Computed values

a-TiO2 with an OH site density of 4.1 sites/nm², reaction MoOF4 → MoOF3* + F*, 1.46 nm² surface unit cell
functional: HSE06-D3(BJ)//r2SCAN+rVV10
remark: not checked against measurements; one patch of a glass that a learned potential made
reaction energy (from the separated reactants to the adsorbed products): -1.24 eV

dissociative electron ionisation of isolated TaF2(OH) (products: TaF2, OH⁺, 2 e⁻)
functional: B2GP-PLYP-D3(BJ)//ωB97X-D3(BJ)
remark: not checked against measurements; a ground state's spin is unsure
thermochemical threshold energy at 0 K: 18.57 eV

cobalt disilicide (CoSi2), (5 5 3) surface, fluorite structure, unreconstructed, vicinal to (111), terraces terminated by a complete Si-Co-Si trilayer, second most stable edge termination in PBEsol at mid-range chemical potentials, lowest-coordinated atom 4-fold Si, Si excess of 1 per period relative to bulk plus terraces
functional: RPBE on rescaled PBEsol geometries
remark: not checked against measurements
surface energy (chemical potentials midway between the pure elements' limits): 1.62 J/m2

H-terminated Si(100)-(2×1), one H per dimer atom, after substituting I for 6.8 H per nm², surface unit cell of 1.18 nm²
functional: r2SCAN+rVV10
number of broken back bonds in the cell: 0.0

gaseous MgCp(NCO)
functional: PBE0-D3(BJ)
Mg-C distance (centre to ligand): 2.290 Å
Mg-N distance (centre to ligand): 1.881 Å
intrinsic atomic orbital charge on the central Mg: 1.73 e
Bader charge on the central Mg: 1.72 e

hydroxylated α-cristobalite SiO2(101) (single silanols, 4.9 OH/nm²), band of the antisymmetric N-C stretch of CH3 bonded to N (mixed with the skeletal bend at Si bonded to C, two N and O; the higher in wavenumber of 2 such; one mode per cell) at the reacting site after the step O-H* + SiMe2(NMe2)2 → O-SiMe(NMe2)2* + CH4, 1.6 nm² supercell
functional: GGA-PBEsol
remark: such values missed their lab check in r2SCAN+rVV10; the product may have lower forms
harmonic wavenumber: 1211 cm-1

W atom occupying an Pd site in amorphous Pd78Cu6Si16, site average
functional: r²SCAN
remark: not checked against measurements; a learned potential made the glass
substitution energy (against bulk W and bulk Pd): 1.49 eV

the reaction NH3* + Cl* → NH2* + HCl* on Si-terminated HfSi(210) (axes b < c < a)
functional: RPBE//rev-vdW-DF2
remark: freeing the products takes more than this barrier; a reactant or product has no intact minimum
activation barrier from the separately adsorbed reactants: 2.05 eV

Zn-substituted wurtzite Al0.67Sc0.33N, 12.5% on cation sites, with 4.17% of N sites vacant to compensate, zero stress, one Al26Sc16Zn6N46 SQS supercell, coherent switching path through the planar layered-hexagonal structure
functional: GGA-PBEsol
remark: the same calculation in r2SCAN+rVV10 missed its lab check; real films switch at far lower fields
intrinsic coercive field from the path's steepest slope (forward): 9.5 MV/cm
intrinsic coercive field from the path's steepest slope (backward): 3.4 MV/cm

MoO2Cl2 on bare La2O3(0001) in its hexagonal polymorph, intact molecule, surface coverage 0.83 nm^-2
functional: HSE06-D3//r2SCAN+rVV10
remark: not checked against measurements
adsorption energy (negative if bound): -2.84 eV

Al(N(CH3)2)3F* → Al(N(CH3)2)2F* + N(CH3)2* on the Al/Ir-terminated IrAl(110) surface
functional: RPBE//rev-vdW-DF2
remark: this method puts whole depositions too far uphill
reaction energy (each species adsorbed separately): -0.87 eV

amorphous indium gallium zinc oxide with an atomic ratio of In:Ga:Zn = 4:2:3, O atom (neighbours Ga at 1.87 Å (which has 4 O), Ga at 1.90 Å (4 O), In at 2.23 Å (5 O), In at 2.62 Å (5 O); 2.4 Å from the defect) at an O vacancy holding one H (charge +1; as H on metal; the missing O was bonded to 3 In; nearest metals In at 2.0 Å, In at 2.2 Å, In at 2.2 Å, Ga at 3.0 Å and Zn at 3.1 Å)
functional: r²SCAN
remark: not checked against measurements; a learned potential made the glass; without the cell's charged background, about 0.2 eV higher per unit of positive charge; with the core hole its sign may differ
initial-state O 1s binding-energy shift (relative to its element's mean in the defect-free film): 0.49 eV
initial-state O 1s binding-energy shift (relative to the same atom without the defect): 0.59 eV